Simulation summary

Task: estimate the RPBE on r²SCAN+rVV10 geometries result for one Ru atom on free-standing single-layer h-BN with a tetravacancy (one N and its three neighbours) where O replaces each of the 6 rim atoms (remark: not checked against measurements; the top is a crossing of two electronic states; assumes that the spin changes freely).
Answer: trans-sheet penetration energy barrier measured from the as-landed position 1.11 eV

Task: estimate the r²SCAN with a full core hole result for an O atom (neighbours Ga at 1.91 Å (which has 4 O), Zn at 2.02 Å (4 O), In at 2.04 Å (5 O), In at 2.41 Å (6 O)) in amorphous-phase InGaZnO₄ (defect-free, quenched sample 3, 1 eV broadening, energy scale calibrated to ZnO's measured peak) (remark: such values missed their lab check; a learned potential made the glass).
Answer: O K-edge absorption onset at a cross section of 0.25 Mb 531.92 eV, O K-edge XAS centroid (528–548 eV) 538.49 eV, location of the 1st of 3 maxima in the O K-edge absorption cross-section 533.7 eV, O K-edge photoabsorption peak location (no. 2 of 3) 537.8 eV and energy of the 3rd of 3 peaks in the O K-edge XAS spectrum 539.4 eV

Q: What does HSE06+rVV10 on r²SCAN+rVV10 geometries give for one Li atom on free-standing graphene with a divacancy rebuilt as three pentagons and three heptagons (remark: the same calculation in r2SCAN+rVV10 missed its lab check)?
A: The binding energy at the most stable site, relative to the free atom (positive = bound) is 2.73 eV, the E_TS − E_free atom for penetration through the sheet is 0.08 eV, the energy of the lowest-energy site referenced to the adatom on the pristine sheet is -1.40 eV and the transition-state energy for passing through the sheet, relative to an adatom on the pristine sheet is 1.40 eV.

Task: estimate the rev-vdW-DF2 result for the reaction Rh(EtCp)(chd)* → Rh(cyclo[C(CHCH3)CHCHCHCH])(chd)* + H* on Rh(111) precovered with 10.2 H per nm² (1.57 nm² cell, chd: 1,3-cyclohexadiene).
Answer: length of the breaking C-H bond in the transition state 1.44 Å, absolute value of the transition-state imaginary frequency, frozen slab 850 1/cm, q_Bader(ads) at the TS 0.20 e and zero-point energy correction to the forward activation energy -0.17 eV

Q: What does vdW-DF2 give for BuOH adsorbed on bare θ-TaN(0001), ending in Ta (coverage 1.12 per nm², reacted: split into C4H9O (on Ta) and H (on Ta), 1 O-H bond opened) (remark: the same calculation in r2SCAN+rVV10 missed its lab check; the surface is metastable, as it has a lower form; other products may be lower)?
A: The reaction energy for chemisorption from the gas, with reaction at the surface (negative = exothermic) is -3.32 eV.

Task: estimate the scalar-relativistic Hartree-Fock result for an isolated pair of neutral Sr and Mo atoms (lowest electronic state found, head-on collision, by centre-of-mass energy) (remark: not checked against measurements).
Answer: classical turning point at 1000 eV 0.653 Å and classical turning point at 3000 eV 0.4661 Å

Task: estimate the ωB97M-V//ωB97X-D3(BJ) result for the gas-phase dissociative electron attachment e⁻ + SiMe2F → SiMe2⁻ + F (remark: not checked against measurements).
Answer: thermodynamic energy threshold E_thr at 0 K 5.06 eV

Task: estimate the RPBE//rev-vdW-DF2 result for the conversion of adsorbed TiNCl₂ and adsorbed hydrogen into adsorbed TiNCl and adsorbed HCl on N/Ti-terminated TiN(100) (remark: freeing the products takes more than this barrier; only an estimate, as no saddle converged; a reactant or product has no intact minimum).
Answer: transition-state energy relative to the separately adsorbed reactants 2.34 eV

Q: What does scalar-relativistic PBE0 give for the isolated neutral F–Ne diatomic system (lowest electronic state found, classical scattering by the repulsive part of the potential, by centre-of-mass energy) (remark: not checked against measurements)?
A: The transport cross section at 100 eV is 1.61 Å², the transport cross section at 300 eV is 0.860 Å², the transport cross section at 1000 eV is 0.382 Å² and the transport cross section at 3000 eV is 0.143 Å².

Task: estimate the r²SCAN+rVV10 + harmonic transition-state theory on rescaled rev-vdW-DF2 geometries and vibrations result for inward migration of H at the NiSi₂(111) surface with Si termination (the most weakly bound atom of an adsorbed layer of 9.8 H atoms/nm² (5 per cell), with the others left on the surface, from its most stable site up to 2.58 Å deep to that 2.58 to 5.16 Å deep, no tunneling) (remark: not checked against measurements).
Answer: log₁₀ rate constant (s⁻¹) at 200 °C 6.9, log₁₀ rate constant (s⁻¹) at 300 °C 8.0 and log₁₀ rate constant (s⁻¹) at 400 °C 8.7

Task: estimate the rev-vdW-DF2 result for the reaction SiI* + H* → HI* + Si* on Si-terminated tetragonal MoSi2(112) precovered with 7.3 Si per nm² (1.24 nm² cell) (remark: not checked against measurements; the surface itself rearranges; the layer rearranges into a lower form than its reference; an adsorbed state may be short-lived; the search may have missed a lower arrangement of the layer).
Answer: reaction energy E_rxn, non-interacting separate adsorbates 1.16 eV

Task: estimate the transition-state theory on ωB97M-V//r²SCAN+rVV10 result for B2H6 adsorbed on H–Si(110) (every top-layer Si singly H-terminated) (1.25 nm² cell, gas at 10 Pa) (remark: not checked against measurements).
Answer: base-10 logarithm of the equilibrium fractional coverage of the intact adsorbate at 250 °C, without reactions -8.5

Q: What does LAK on r²SCAN geometries give for an O atom (bonded to 4 Zn; 3.35 Å from the defect) at an O vacancy holding one H (charge +1; as H on metal; the missing O was bonded to 1 In and 3 Zn; nearest metals Zn at 1.7 Å, In at 2.1 Å, Zn at 2.2 Å, Zn at 2.5 Å and Zn at 3.1 Å) in a-InZnO (In:Zn = 1:3) (remark: such values missed their lab check; a learned potential made the glass)?
A: The C_Q (e²qQ/h) of ¹⁷O is -2.16 MHz.

Task: estimate the B2GP-PLYP-D3(BJ)//ωB97X-D3(BJ) result for electron attachment to an isolated NbO(NH₂)₃ molecule with dissociation into neutral NbO(NH₂)₂ and the NH₂⁻ anion (remark: not checked against measurements; a structure keeps a stray imaginary mode).
Answer: thermodynamic energy threshold E_thr at 0 K 3.40 eV

Task: estimate the r²SCAN+rVV10 result for an F atom (bonded to Al, and to Cu of the surface; one of 2 alike) of intact adsorbed AlF3 on bare Cu(111) (coverage 1.14 per nm²).
Answer: d(F–Al) 1.69 Å, adsorbate–substrate bond distance d(F–Cu) 2.28 Å and vertical position with respect to the top non-H surface atom prior to adsorption 2.3 Å

Q: What does r²SCAN+rVV10//rev-vdW-DF2 give for the reaction SiCl* → Cl* + Si* on Si/Ti-terminated C54-TiSi2(131) (axes a < b < c) (remark: the same calculation in rev-vdW-DF2 missed its lab check; the saddle is mainly another motion than the bond's breaking)?
A: The reaction barrier measured from the adsorbed reactant is 0.02 eV.